Calculated properties

A complex of nitrogen-site carbon and nitrogen-site carbon in wurtzite aluminum nitride [P6₃mc] (charge +1, spin 1/2, about Cs symmetry, nucleus: Al with 3 N at 1.86 to 1.91 Å and 1 C at 2.16 Å, 2.16 Å from the atom with the most spin, mean of 2 alike) was studied in DD-PBE0 on HSE06 geometries (remark: this charge is never the stable one), where its ²⁷Al quadrupolar coupling constant equals 8.18 MHz and its atomic spin population (Voronoi partitioning) equals 0.056 electrons. Within r2SCAN on HSE06 geometries, Ga on Al's site next to Y on Al's site in α-Al2O3 [R-3c] (charge -1, spin 1/2, about C1 symmetry, nucleus: Al with 6 O at 1.70 to 2.05 Å, 3.82 Å from the atom with the most spin) (remark: this charge is never the stable one) is found to have a ²⁷Al quadrupolar coupling constant of -13.3 MHz and an atomic spin population (Voronoi partitioning) of 0.005 electrons.